Simulation summary

- amorphous In-Ga-Zn oxide (In:Ga:Zn = 5:1:6), O atom (bonded to 2 Ga and 1 Zn at 1.81 to 1.95 Å), defect-free, quenched sample 7: LAK on r²SCAN geometries (remark: such values missed their lab check; a learned potential made the glass) quadrupole coupling C_Q of ¹⁷O 4.99 MHz